Simulation summary

crystal  symmetry  functional  result
Rb2NbO2F3  Pnma  r2SCAN shifted to the HSE06 gap  absorption threshold for vertical transitions at α = 1 μm⁻¹ 4.70 eV; calculated absorption threshold measured from the band-gap energy 0.00 eV; absorption threshold for vertical transitions at α = 10 μm⁻¹ 5.02 eV; direct optical absorption coefficient α at λ = 589 nm 0.00 per μm; photovoltaic efficiency limit of a 0.5 μm film from direct optical transitions 0.0 %
PtNi$_{2}$Fe  #123  r²SCAN  Fe spin moment magnitude (with SOC) 3.35 μ_B; Ni spin moment magnitude (with SOC) 0.90 μ_B; Pt spin moment magnitude (with SOC) 0.38 μ_B; net spin moment μ$_{S}$ from a spin-orbit calculation 5.29 μB per formula unit
AgScSi  #62  r²SCAN  average Bader charge of Sc 1.57 e; average Bader charge of Ag -0.55 e; average Bader charge of Si -1.02 e
Rh$_{4}$WMg$_{3}$  #123  r²SCAN  ω$_{p}$ 4.98 eV; rms band velocity at the Fermi level 5.12 ×10⁵ m/s; bulk resistivity × electron mean free path 10.7 ×10⁻¹⁶ Ω m²; lowest Drude plasma frequency 2.58 eV; ω$_{p}$,max 5.82 eV; product of bulk resistivity and mean free path (ρ$_{0λ}$) along the optimal axis 7.94 ×10⁻¹⁶ Ω m²